When rhombohedral MnRh₂Al₄ in R3̄m, No. 166 is calculated with PBEsol, the volume is 14.5 Å³/atom. When TiFe2In in P4/mmm is calculated with rVV10, the net magnetic moment is 0.30 μB/atom. We ran HSE06+D3 on monoclinic SrMgBi₄O₈ in Cm, No. 8 and found that its calculated smallest direct gap is 3.062 eV. When BeFeSi in I4mm (on the lattice of BeOsSi) is calculated with r²SCAN0, the calculated smallest direct gap is 2.834 eV. When monoclinic Ag₂Cu₂AlInGa₂Se₄Te₄ in C2, No. 5 (-1% biaxial strain in the (100) plane) is calculated with r2SCAN, the lattice constant a is 8.630 Å, the lattice constant b is 11.71 Å, the lattice constant c is 8.386 Å, the density is 5.683 g/cm³, the mean distance to the nearest neighbour is 2.510 Å and the shortest distance from Ag to its first shell of neighbours is 2.630 Å. When tetragonal KMg₄PAs₂ in P4/mmm, No. 123 (at 4 GPa) is calculated with TASK, the calculated band gap is 1.72 eV. When CrV2MoO6 in R3 is calculated with AM05, the density of states within about 0.2 eV of the Fermi level is 0.619 states/eV per atom, the spin polarisation near the Fermi level is -15.50 % and the largest spin moment on one atom is 2.043 μB. When orthorhombic CoPt₂Ni₃GeSi₅ in Pmm2, No. 25 is calculated with rMS-RPBEl (remark: doubtful: it includes the strain energy of another functional's geometry), the formation energy is -0.43 eV/atom.